{"compound": "orthorhombic Pt7Cu5", "space_group": "Pmm2", "system": "H_i^{×}, 36-atom host supercell, Cu-rich regime", "method": "DFT (LDA)", "remark": "doubtful: it includes the strain energy of another functional's geometry", "E_form [eV]": -0.25}
{"compound": "orthorhombic La3Pd", "space_group": "Cmcm", "system": "V_La^{×} (14-fold site), 24-atom host supercell, Pd-rich regime", "method": "DFT-r2SCAN", "E_form [eV]": 1.13}
{"compound": "Li2MgSi", "space_group": "F-43m", "system": "neutral Mg vacancy, 64-atom cell, from the pure elements", "method": "DFT-PBEsol", "remark": "doubtful", "E_form [eV]": -0.69}
{"compound": "tetragonal Ti3TaRu4", "space_group": "P4/mmm", "system": "V_Ta^{×}, 32-atom supercell, elemental reference states", "method": "PET-OMAD-S (machine-learned potential)", "E_form [eV]": 1.81}
{"compound": "hexagonal Ti2IrAl3", "space_group": "P6_3/mmc", "system": "V_Ti^{×}, 36-atom supercell, elemental reference states", "method": "DFT (LDA)", "remark": "doubtful: it includes the strain energy of another functional's geometry", "E_form [eV]": 2.68}
{"compound": "monoclinic InGa5N4As2", "space_group": "Cm", "system": "N_As^{×} (next to 3 Ga and 1 In), 36-atom supercell, elemental reference states", "method": "DFT-HSE06", "remark": "doubtful: it includes the strain energy of another functional's geometry", "E_form [eV]": -0.47}
{"compound": "orthorhombic ZrTi2VSi8", "space_group": "Amm2", "system": "v_Si^{×} (next to 8 Si, 2 Ti, 1 V and 1 Zr), 36-atom supercell, elemental reference states", "method": "r²SCAN+rVV10+SOC", "remark": "doubtful: it includes the strain energy of another functional's geometry", "E_form [eV]": 0.87}
{"compound": "tetragonal Y4SnBi2", "space_group": "I-42d", "system": "Y_i^{×}, 28-atom supercell, elemental reference states", "method": "SevenNet-l3i5 (machine-learned potential)", "E_form [eV]": 2.57}
{"compound": "tetragonal Zr2PdAu", "space_group": "P4/mmm", "system": "V_Au^{×}, 32-atom supercell, elemental reference states", "method": "SevenNet-l3i5 (machine-learned potential)", "E_form [eV]": 2.03}
{"compound": "monoclinic CaMg8Rh4", "space_group": "C2/m", "system": "B_i^{×}, 26-atom supercell, elemental reference states", "method": "PET-OMat-S (machine-learned potential)", "E_form [eV]": 0.60}
{"compound": "monoclinic YScInN3", "space_group": "P2/m", "system": "N_i^{×}, 24-atom supercell, elemental reference states", "method": "DFT-HSE06", "remark": "doubtful: it includes the strain energy of another functional's geometry", "E_form [eV]": 2.53}
{"compound": "Zr2Nb2C3", "space_group": "R-3m", "system": "neutral C vacancy (next to 6 Nb), 28-atom cell, from the pure elements", "method": "vdW-DF3-opt2", "remark": "doubtful: it includes the strain energy of another functional's geometry", "E_form [eV]": 0.52}
{"compound": "Sn5Si7", "space_group": "Pmm2", "system": "neutral Si vacancy (site 5 of 7), 24-atom cell, Sn-rich", "method": "rev-vdW-DF2", "remark": "doubtful: it includes the strain energy of another functional's geometry", "E_form [eV]": 2.03}
{"compound": "AuInCr4S8", "space_group": "F-43m", "system": "neutral Cr interstitial, 28-atom cell, from the pure elements", "method": "DFT-r2SCAN", "E_form [eV]": 2.05}
{"compound": "rhombohedral In3GaTe2Se2", "space_group": "R3m", "system": "Se_Te^{×} (site 1 of 2), 32-atom supercell, elemental reference states", "method": "PBEsol+D3", "remark": "doubtful: it includes the strain energy of another functional's geometry", "E_form [eV]": -0.53}
{"compound": "trigonal Fe5Ge", "space_group": "P-3m1", "system": "V_Ge^{×}, 36-atom host supercell, Fe-rich regime", "method": "PET-OMat-S (machine-learned potential)", "E_form [eV]": 2.07}
{"compound": "Co2NiAl", "space_group": "I-4m2", "system": "neutral Ni vacancy, 32-atom cell, from the pure elements", "method": "DFT-r2SCAN", "remark": "doubtful: it includes the strain energy of another functional's geometry", "E_form [eV]": 1.51}
{"compound": "ScPdAuAg", "space_group": "I-4m2", "system": "neutral Pd vacancy, 32-atom cell, from the pure elements", "method": "r²SCAN+SOC", "remark": "doubtful: it includes the strain energy of another functional's geometry", "E_form [eV]": 1.85}
{"compound": "rhombohedral La2MnIr3", "space_group": "R-3m", "system": "V_Mn^{×}, 24-atom supercell, elemental reference states", "method": "r²SCAN+rVV10", "E_form [eV]": 1.82}
{"compound": "Cs2AsBr5", "space_group": "I4mm", "system": "neutral Br vacancy (site 2 of 2), 32-atom cell, from the pure elements", "method": "mBEEF", "remark": "doubtful: it includes the strain energy of another functional's geometry", "E_form [eV]": 1.56}
{"compound": "orthorhombic In6AlSb7", "space_group": "Imm2", "system": "V_In^{×} (site 2 of 3), 28-atom supercell, elemental reference states", "method": "DFT-r2SCAN", "remark": "doubtful", "E_form [eV]": 2.84}
{"compound": "cubic Ni6In2N", "space_group": "Fm-3m", "system": "V_Ni^{×}, 36-atom supercell, elemental reference states", "method": "r²SCAN+rVV10", "E_form [eV]": 0.68}
{"compound": "Ti3SiN2", "space_group": "P63/mmc", "system": "neutral Ti vacancy (3-fold site), 48-atom cell, from the pure elements", "method": "DFT-HSE06", "remark": "doubtful: it includes the strain energy of another functional's geometry", "E_form [eV]": 2.87}
{"compound": "tetragonal CrIr2Rh", "space_group": "P4/mmm", "system": "Ir_Cr^{×}, 32-atom supercell, elemental reference states", "method": "BEEF-vdW", "remark": "doubtful: it includes the strain energy of another functional's geometry", "E_form [eV]": 1.13}